DFT results

We ran ωB97X-D3(BJ) on the pre-reaction complex of the gas-phase ligand exchange RuHCl3 + BH3 → RuH2Cl2 + BH2Cl (singlet state) and found that its Ru-B distance (additional bond between the two reactants) is 2.18 Å, its Ru-B Mayer bond order (additional bond between the two reactants) is 0.55, its H-B distance (additional bond between the two reactants) is 1.48 Å, its H-B Mayer bond order (additional bond between the two reactants) is 0.32 and its total Hirshfeld charge on the first reactant's atoms is 0.11 e.